DFT results

tetragonal TiPd3 (space group I4/mmm, No. 139), Au atom occupying a Pd lattice site (Au_Pd) (site 2 of 2), 1 in 24 by PBEsol => density of states within about 0.4 eV of the Fermi energy 0.602 states/eV per atom
trigonal VNbCSn (space group P-3m1, No. 164) by vdW-DF2 => density of states within about 0.4 eV of the Fermi energy 0.641 states/eV per atom